First-principles data

Formula & Symmetry & System & Theory & Total magnetic moment per atom [Bohr magnetons per atom] \\
\hline
tetragonal Mn$_{2}$ZnAl & P4/mmm & (110)-oriented surface, slab thickness = 5.8 Å & revPBE & 1.5 \\